DFT-r2SCAN run on monoclinic Pd₅B [No. 14], (021) face finished: electron work function = 4.57 eV
DFT-r2SCAN run on triclinic Pd₁₃Te₂ [No. 2], (113) face finished: electron work function = 4.99 eV
DFT-r2SCAN run on tetragonal MnFe₈ [No. 139], (301) face finished: electron work function = 4.73 eV
DFT-r2SCAN run on antiperovskite Ce₃AlN, (110) face finished: electron work function = 2.38 eV
DFT-r2SCAN run on tetragonal PrMn₂Si₂ [No. 139], (103) face finished: electron work function = 3.69 eV
DFT-r2SCAN run on BaSn3 [P63/mmc], (0001) surface finished: electron work function = 3.51 eV
DFT-r2SCAN run on tetragonal Li₂SrAg₂ [No. 123], (110) face finished: electron work function = 2.98 eV
DFT-r2SCAN run on tetragonal W₂AlB₂ [No. 127], (110) face finished: electron work function = 4.26 eV
DFT-r2SCAN run on cubic ScNi₂Al [No. 225], (110) face, spin-unpolarized finished: electron work function = 3.94 eV
DFT-r2SCAN run on tetragonal Ni₅B₃ [No. 140], (001) face, spin-unpolarized finished: electron work function = 5.27 eV
DFT-r2SCAN run on orthorhombic FeSiB [No. 63], (130) face finished: electron work function = 4.95 eV
DFT-r2SCAN run on C15 Laves phase BaRh₂, (100) face finished: electron work function = 2.73 eV
r2SCAN+rVV10 run on rhombohedral Hf₂AuAl₃ [No. 166], (112̄0) face finished: electron work function = 4.45 eV
r2SCAN+rVV10 run on beta-MoB₂ [No. 166], (101̄4) face finished: electron work function = 4.84 eV
DFT-r2SCAN run on tetragonal MnCoAl₂ [No. 139], (101) face finished: electron work function = 3.84 eV
DFT-r2SCAN run on Heusler Pd₂MnGe [No. 225], (331) face finished: electron work function = 4.70 eV
r2SCAN+rVV10 run on rhombohedral Sc₃MgAu₄ [No. 166], (0001) face finished: electron work function = 3.94 eV
DFT-r2SCAN run on cubic Y₁₂Pd₆Al [No. 204], (411) face finished: electron work function = 3.02 eV
DFT-r2SCAN run on δ-AuSn, (101̄1) face finished: electron work function = 4.52 eV
DFT-r2SCAN run on tetragonal Ta₃Si₂ [No. 127], (211) face finished: electron work function = 4.25 eV
DFT-r2SCAN run on tetragonal MoGeSi [No. 129], (001) face finished: electron work function = 4.51 eV
DFT-r2SCAN run on orthorhombic Pd₂Ga [No. 62], (210) face finished: electron work function = 4.70 eV
DFT-r2SCAN run on trigonal Y₂MgS₃ [No. 164], (101̄2) face finished: electron work function = 2.13 eV
DFT-r2SCAN run on cubic perovskite BaBiO₃, (110) face finished: electron work function = 4.57 eV
DFT-r2SCAN run on monoclinic Ti₅Sn₂ [No. 12], (401) face finished: electron work function = 4.08 eV
DFT-r2SCAN run on L10 CoPt [P4/mmm], (101) surface finished: electron work function = 5.06 eV
DFT-r2SCAN run on tetragonal Zr₅AlSn₂ [No. 140], (110) face finished: electron work function = 4.25 eV
DFT-r2SCAN run on tetragonal Ta₇Mo₅ [No. 123], (112) face finished: electron work function = 4.31 eV
DFT-r2SCAN run on TaNb2Mo2 [Cmcm], (151) surface finished: electron work function = 4.58 eV
DFT-r2SCAN run on orthorhombic Ca₃Al₂Si₂ [No. 71], (001) face finished: electron work function = 2.12 eV
DFT-r2SCAN run on monoclinic Ni₄Ge₃Si [No. 11], (012) face, spin-unpolarized finished: electron work function = 4.74 eV
DFT-r2SCAN run on La2Pd4Cu3 [Cmce], (021) surface finished: electron work function = 4.02 eV